ωB97X-D3(BJ) gives the transition state of the gas-phase ligand exchange Ru(CH3)Cp(CO)2 + Si2H6 → RuHCp(CO)2 + CH3SiH2SiH3 (on the singlet potential energy surface) a bond-breaking Ru···C distance of 2.32 angstrom, a Mayer bond order (MBO) of the Ru–C bond being broken of 0.48, a bond-breaking Si···H distance of 1.94 angstrom, a Mayer bond order (MBO) of the Si–H bond being broken of 0.22, a forming Ru–H bond length of 1.59 angstrom and a Mayer bond order of the developing ruthenium–hydrogen bond of 0.66.
r2SCAN meta-GGA predicts that an In atom (bonded to 5 O; 3.50 Å from the defect) at an O vacancy (charge +2; the missing O was bonded to 3 In; nearest metals In at 2.1 Å, In at 2.6 Å, In at 3.4 Å, In at 3.5 Å and In at 3.5 Å) in a-InZnO (In:Zn = 2:1) (remark: not checked against measurements; a learned potential made the glass; without the cell's charged background, about 0.2 eV higher per unit of positive charge; with the core hole its sign may differ) has an initial-state contribution to the In 1s binding energy shift from the average over In atoms in the defect-free film of 0.13 eV and a change in the atom's initial-state In 1s binding energy on introducing the defect of 0.51 eV.
HSE06 ΔSCF on r2SCAN+rVV10 geometries predicts that a Sb atom (bonded to 3 Si) of gaseous tris(trimethylsilyl)antimony (Sb(SiMe3)3) (isolated molecule) (remark: its lab check passed, but lacked some of these elements; its calibration, in a metal, may not carry over) has a Sb 3d5/2 binding energy (referenced to the vacuum level, calibrated to one measured line) of 532.99 eV.
r2SCAN meta-GGA predicts that interstitial hydrogen in amorphous indium gallium zinc oxide (In:Ga:Zn = 1:3:6) (q = +1, hydroxyl site: O coordinated by Zn (1.99 Å), Zn (2.05 Å), Zn (2.06 Å), next O 2.37 Å away from H) (remark: a learned potential made the glass; this method's wavenumbers just missed their lab check) has a harmonic ν(O-H) of 3652 cm⁻¹, an interatomic distance of the O–H bond of 0.970 angstrom and a H Bader charge of 0.57 e.